Computed values

When an O atom (bonded to 2 In and 1 Ga; to 2 In, 1 Ga and 1 Zn without the defect; 2.96 Å from the defect) at interstitial H (charge -1; as H on metal; nearest metals Zn at 1.5 Å, Ga at 2.5 Å, Ga at 2.7 Å, In at 2.9 Å and Ga at 3.0 Å) in amorphous InGaZnO₄ quenched at 3 K/ps is calculated with LAK on r2SCAN geometries (remark: such values missed their lab check; a learned potential made the glass; usually not the lowest form at this charge; includes a lasting rearrangement of the glass), the quadrupole coupling C_Q of ¹⁷O is 4.41 MHz.